We ran r²SCAN molecular dynamics on one impact of a neutral 50 eV Ar atom on aminated monoclinic HfO2(001), with 3.8 bridging NH2 and 3.8 bridging OH per nm², after adding 3.8 HF per nm² (normal impact, in-plane distance from the aim point 0.12 Å for F (height 0.3 Å) and 1.94 Å for Hf (depth 0.8 Å), sample at 0 K, depths referenced to the topmost host atom, negative outward) (remark: the total energy wasn't well conserved; one trajectory, not a mean) and found that its potential energy gained by the system at time 0.8 fs is -0.03 eV, its potential energy gained by the system at time 5 fs is 0.00 eV, its potential energy gained by the system at time 9.2 fs is 0.62 eV, its potential energy gained by the system at time 13.4 fs is 5.93 eV, its potential energy gained by the system at time 17.8 fs is 17.94 eV and its potential energy gained by the system at time 18.8 fs is 18.40 eV. When one impact of a neutral 50 eV Xe atom on Cl-passivated 2×1 Si(100) surface with each dimer atom capped by a single Cl (incident along the surface normal, aim point 0.1 Å from the topmost Si, trajectory 0.75 Å from Cl (1.9 Å above the top) and 0.10 Å from a top Si, T = 0 K, depth measured down from the topmost host atom (negative above)) is calculated with r²SCAN molecular dynamics (remark: one trajectory, not a mean), the potential energy gained by the system at time 55.3 fs is 4.74 eV, the potential energy gained by the system at time 182.7 fs is 33.94 eV, the potential energy gained by the system at time 365.7 fs is 23.22 eV, the potential energy gained by the system at time 560.7 fs is 19.43 eV and the potential energy gained by the system at time 812.7 fs is 14.70 eV.